ScZr12Zn3 (P4/mmm), W substituting for Zr (site 3 of 5), 1 in 24
functional: r²SCAN+SOC
D(E) averaged from about 0.4 eV below to about 0.4 eV above EF: 1.026 states/eV per atom

Sr2Au5Al5 (Pmmm), Hg_Al defect (next to 3 Al and 5 Au), 1 in 10
functional: r²SCAN-L
D(E) averaged from about 0.4 eV below to about 0.4 eV above EF: 0.382 states/eV per atom